- low-density amorphous InGaZnO4 (5.24 g/cm³), Ga atom (bonded to 4 O at 1.81 to 1.87 Å) (the higher in coupling of 2 such), non-defective cell, melt-quench realization 5: HSE06 on r²SCAN geometries (remark: such values missed their lab check; a learned potential made the glass) quadrupole interaction constant C_Q of the ⁷¹Ga nucleus 15.5 MHz
- amorphous In-Ga-O with In:Ga = 3:1, Ga atom (bonded to 4 O; 3.40 Å from the defect) at an O vacancy holding one H (charge -1; as H on metal; the missing O was bonded to 3 In and 1 Ga; nearest metals Ga at 1.6 Å, In at 2.3 Å, In at 2.6 Å, In at 3.0 Å and In at 3.6 Å): HSE06 on r²SCAN geometries (remark: such values missed their lab check; a learned potential made the glass; it may ionize in a larger cell; metals trap two of the electrons, and in HSE06 such forms are almost never as stable as charge +1) quadrupole interaction constant C_Q of the ⁷¹Ga nucleus 11.4 MHz
- amorphous mixed oxide of indium, gallium and zinc in the atomic proportions 2:2:1, Ga atom (bonded to 4 O at 1.80 to 1.88 Å), non-defective cell, melt-quench realization 3: LAK on r²SCAN geometries (remark: such values missed their lab check; a learned potential made the glass) quadrupole interaction constant C_Q of the ⁷¹Ga nucleus 15.7 MHz
- amorphous In-Ga-Zn oxide (In:Ga:Zn = 1:3:6), Ga atom (neighbours O at 1.80, 1.82, 1.85 and 2.01 Å; nearest metal Zn at 2.87 Å; 2.4 Å from the defect) at interstitial H (charge +1; as a hydroxyl; nearest metals Ga at 2.4 Å, In at 2.6 Å, In at 2.6 Å, Zn at 2.7 Å and Zn at 2.9 Å): HSE06 on r²SCAN geometries (remark: such values missed their lab check; a learned potential made the glass) quadrupole interaction constant C_Q of the ⁷¹Ga nucleus 30.8 MHz, quadrupolar asymmetry 0.27